r2SCAN on r2SCAN+rVV10 geometries predicts that an N atom (in C2H6N; bonded to 2 C, and to 2 In of the surface) of the adsorbed product of the step SiMe3(NMe2) → SiMe3* + NMe2* on bare (111) slab of bixbyite-phase In2O3 (θ = 0.56 nm⁻²) (remark: the product may have lower forms) has a ground-state QTAIM charge of N of -1.20 e, an atoms-in-molecules (AIM) charge on N with the core vacancy present and its charge counted of -1.17 e and a Bader electron gain ΔN of the adsorbate in response to core ionization (overestimates the transferred charge) of 0.37. r2SCAN on r2SCAN+rVV10 geometries gives a surface N atom (bonded to 2 H and N; accepting an H bond from N, donating an H bond to F; 1.1 Å above the adsorbate-free surface's top heavy atom) beside reacted F2 (split into HF (with H from the slab, with no bond to the surface) and F (on Al)) on AlN(0001) with 75% NH2 and 25% NH3 on the top-layer Al sites (θ = 1.00 nm⁻²) (remark: the slab has an unscreened polarization field; other products may be lower) a ground-state QTAIM charge of N of -0.80 e and an atoms-in-molecules (AIM) charge on N with the core vacancy present and its charge counted of -0.94 e. r2SCAN on r2SCAN+rVV10 geometries gives an N atom (bonded to 2 C and Si, and to Al of the surface) of intact adsorbed SiMe2(NMe2)2 on amorphous Al2O3 with 7.2 OH per nm² (coverage 0.90 per nm²) (remark: one small patch, and a learned potential made the glass; the surface is metastable, as it has a lower form) a ground-state QTAIM charge of N of -1.53 e, an atoms-in-molecules (AIM) charge on N with the core vacancy present and its charge counted of -1.33 e and a Bader electron gain ΔN of the adsorbate in response to core ionization (overestimates the transferred charge) of 0.12. r2SCAN on r2SCAN+rVV10 geometries predicts that a surface N atom (bonded to 2 H, and to Si of the adsorbate; accepting an H bond from N, donating an H bond to N; 0.9 Å above the adsorbate-free surface's top heavy atom) beside reacted SiCl2 (turned into Cl2H2NSi (with NH2 from the slab, on Si)) on β-Si3N4(0001) with 6.0 NH2 and 6.0 NH per nm² (coverage 0.67 per nm²) (remark: other products may be lower) has a ground-state QTAIM charge of N of -1.65 e and an atoms-in-molecules (AIM) charge on N with the core vacancy present and its charge counted of -1.46 e.